DFT results

- GaN, Hg-on-Ga substitution (Hg$_{Ga}$), ground-state configuration in each charge state: DD-r2SCAN (remark: not checked against measurements) lowest diagonal component of the elastic dipole tensor in its principal axes, for charge state -1 and a Fermi level at the valence band edge (positive if it swells the crystal) 11.7 eV, P$_{2}$ (principal elastic dipole components ordered P$_{1}$ ≤ P$_{2}$ ≤ P$_{3}$, positive = expansive), q = -1, E$_{F}$ = E$_{VBM}$ 11.7 eV, highest elastic dipole principal value for the defect with charge -1, Fermi level at the top of the valence band (expansion positive) 15.5 eV
- the reaction CCCC* → CCC* + C* on Si-terminated NbSi2(10-12): optB88-vdW//rev-vdW-DF2 (remark: not checked against measurements; the surface itself rearranges) Δ$_{r}$E for separately adsorbed species 0.36 eV
- gas-phase reaction HfEt(OMe)3 → HfH(OMe)3 + C2H4: transition-state theory on r2SCAN-D4//PBE0-D3(BJ) (remark: not checked against measurements) base-10 logarithm of the high-pressure limiting rate constant (in s⁻¹) at 200 °C -2.9, base-10 logarithm of the high-pressure limiting rate constant (in s⁻¹) at 300 °C -0.1, base-10 logarithm of the high-pressure limiting rate constant (in s⁻¹) at 400 °C 1.9
- gas-phase reaction H2O + Si(NH2)4 → NH3 + Si(OH)(NH2)3, second reactant: a molecular model of an amino group; surface modeled: silicon nitride: CCSD(T)//ωB97X-D3(BJ) (remark: not checked against measurements) enthalpy barrier at 298 K with respect to the free reactants on the singlet potential energy surface 78.0 kJ mol⁻¹